{"compound": "H-terminated Si(110) (one H per surface Si) after addition of 2.4 HF per nm²", "system": "recoil ejection of SiF3 from the surface, kick along the outward normal to the group SiF3 as a whole, which has 1 Si-Si bond to the surface and whose Si lies 0.95 Å below the highest atom, 1.25 nm² cell at 0 K", "method": "DFT (r2SCAN)", "remark": "Bader's method divides the host's own bonds unreliably", "net atomic charge from Bader analysis of the Si atom about to be kicked [e]": 2.12, "avg. Bader charge (bonded Si neighbors, pre-kick) [e]": 0.78}